Computed values

Task: estimate the RPBE + a Boltzmann size-effect model result for filled Re3B-type V3PN (grain-boundary-free, perfectly rough surfaces (p = 0), orientationally averaged) (remark: not checked against measurements; its bulk resistivity comes from a calculation that missed its lab check; the phonons aren't converged; the mean free path is too short for Boltzmann transport to be reliable).
Answer: ρ(295 K) of a square wire, w = h = 5 nm 122 uOhm cm, ρ(295 K) of a square wire, w = h = 10 nm 110 uOhm cm, ρ(295 K) of a square wire, w = h = 20 nm 105 uOhm cm and ρ(295 K) of a square wire, w = h = 50 nm 102 uOhm cm

Q: What does r²SCAN + a Boltzmann size-effect model give for LuNi2Ge2 (I4/mmm, #139) (single-crystalline, (101) top surface, in-plane current with I ⟂ [010], specularity parameter p = 0 at all surfaces) (remark: not checked against measurements; its bulk resistivity comes from a calculation that missed its lab check)?
A: The ρ(295 K) of a square wire, w = h = 5 nm is 33.4 uOhm cm, the ρ(295 K) of a square wire, w = h = 10 nm is 25.4 uOhm cm and the ρ(295 K) of a square wire, w = h = 20 nm is 21.5 uOhm cm.

Task: estimate the r²SCAN + a Boltzmann size-effect model result for cubic Laves phase CuBe2 (monocrystalline with (110) top facet, current flow along [1-10], zero surface specularity) (remark: not checked against measurements; its bulk resistivity comes from a calculation that missed its lab check).
Answer: ρ(295 K) of a square wire, w = h = 5 nm 27.6 uOhm cm, ρ(295 K) of a square wire, w = h = 10 nm 16.5 uOhm cm and ρ(295 K) of a square wire, w = h = 20 nm 10.7 uOhm cm

Task: estimate the PBEsol + a Boltzmann size-effect model result for LiRhAl2 (Fm-3m, #225) (grain-boundary-free, perfectly rough surfaces (p = 0), orientationally averaged) (remark: not checked against measurements; its bulk resistivity comes from a calculation that missed its lab check).
Answer: ρ(295 K) of a square wire, w = h = 5 nm 24.5 uOhm cm, ρ(295 K) of a square wire, w = h = 10 nm 16.3 uOhm cm, ρ(295 K) of a square wire, w = h = 20 nm 12.1 uOhm cm and ρ(295 K) of a square wire, w = h = 50 nm 9.73 uOhm cm

Task: estimate the r²SCAN + a Boltzmann size-effect model result for beta1-NiZn (P4/mmm, #123) (grain-boundary-free, perfectly rough surfaces (p = 0), orientationally averaged) (remark: not checked against measurements; its bulk resistivity comes from a calculation that missed its lab check).
Answer: ρ(295 K) of a square wire, w = h = 5 nm 26.7 uOhm cm, ρ(295 K) of a square wire, w = h = 10 nm 15.4 uOhm cm, ρ(295 K) of a square wire, w = h = 20 nm 9.67 uOhm cm and ρ(295 K) of a square wire, w = h = 50 nm 6.20 uOhm cm

Task: estimate the r²SCAN + a Boltzmann size-effect model result for LiAg2Ge (Fm-3m) ((001) top surface, current in that plane and perpendicular to [110], single crystal with fully diffuse surfaces) (remark: not checked against measurements; its bulk resistivity comes from a calculation that missed its lab check; the phonons aren't converged).
Answer: ρ(295 K) of a square wire, w = h = 5 nm 36.8 uOhm cm, ρ(295 K) of a square wire, w = h = 10 nm 24.6 uOhm cm and ρ(295 K) of a square wire, w = h = 20 nm 18.6 uOhm cm

Task: estimate the r²SCAN + a Boltzmann size-effect model result for TiAl3-type TaNi3 (single-crystalline, (110) top surface, in-plane current with I ⟂ [1-11], specularity parameter p = 0 at all surfaces) (remark: not checked against measurements; its bulk resistivity comes from a calculation that missed its lab check).
Answer: ρ(295 K) of a square wire, w = h = 5 nm 37.8 uOhm cm, ρ(295 K) of a square wire, w = h = 10 nm 23.6 uOhm cm and ρ(295 K) of a square wire, w = h = 20 nm 16.3 uOhm cm

Task: estimate the r²SCAN + a Boltzmann size-effect model result for AuCu3-type YIn3 (Pm-3m, #221) (single-crystalline, (001) top surface, in-plane current with I ⟂ [100], specularity parameter p = 0 at all surfaces) (remark: not checked against measurements; its bulk resistivity comes from a calculation that missed its lab check).
Answer: ρ(295 K) of a square wire, w = h = 5 nm 37.1 uOhm cm, ρ(295 K) of a square wire, w = h = 10 nm 25.2 uOhm cm and ρ(295 K) of a square wire, w = h = 20 nm 19.0 uOhm cm

Task: estimate the r²SCAN + a Boltzmann size-effect model result for Heusler Pd2ScAl (monocrystalline with (110) top facet, current flow along [1-10], zero surface specularity) (remark: not checked against measurements; its bulk resistivity comes from a calculation that missed its lab check; the lattice has imaginary phonons at 295 K in one or more functionals).
Answer: ρ(295 K) of a square wire, w = h = 5 nm 44.0 uOhm cm, ρ(295 K) of a square wire, w = h = 10 nm 31.9 uOhm cm and ρ(295 K) of a square wire, w = h = 20 nm 26.1 uOhm cm

Task: estimate the r²SCAN + a Boltzmann size-effect model result for MgAl2 (I41/amd, #141) (single-crystalline, (101) top surface, in-plane current with I ⟂ [010], specularity parameter p = 0 at all surfaces) (remark: not checked against measurements; its bulk resistivity comes from a calculation that missed its lab check).
Answer: ρ(295 K) of a square wire, w = h = 5 nm 24.7 uOhm cm, ρ(295 K) of a square wire, w = h = 10 nm 15.4 uOhm cm and ρ(295 K) of a square wire, w = h = 20 nm 10.7 uOhm cm

Q: What does r²SCAN + a Boltzmann size-effect model give for LuRu (Pm-3m, #221) (monocrystalline with (110) top facet, current flow along [001], zero surface specularity) (remark: not checked against measurements; its bulk resistivity comes from a calculation that missed its lab check)?
A: The ρ(295 K) of a square wire, w = h = 5 nm is 16.9 uOhm cm, the ρ(295 K) of a square wire, w = h = 10 nm is 11.9 uOhm cm and the ρ(295 K) of a square wire, w = h = 20 nm is 9.36 uOhm cm.

Task: estimate the r²SCAN + a Boltzmann size-effect model result for NiAs-type NiSb (monocrystalline with (10-11) top facet, current flow along [-12-10], zero surface specularity) (remark: not checked against measurements; its bulk resistivity comes from a calculation that missed its lab check).
Answer: ρ(295 K) of a square wire, w = h = 5 nm 31.0 uOhm cm, ρ(295 K) of a square wire, w = h = 10 nm 19.1 uOhm cm and ρ(295 K) of a square wire, w = h = 20 nm 13.2 uOhm cm

Q: What does r²SCAN + a Boltzmann size-effect model give for NbS (P-6m2, #187) (single-crystalline, (10-10) top surface, in-plane current with I ⟂ [-12-10], specularity parameter p = 0 at all surfaces) (remark: not checked against measurements; its bulk resistivity comes from a calculation that missed its lab check)?
A: The ρ(295 K) of a square wire, w = h = 5 nm is 22.3 uOhm cm, the ρ(295 K) of a square wire, w = h = 10 nm is 17.4 uOhm cm and the ρ(295 K) of a square wire, w = h = 20 nm is 15.1 uOhm cm.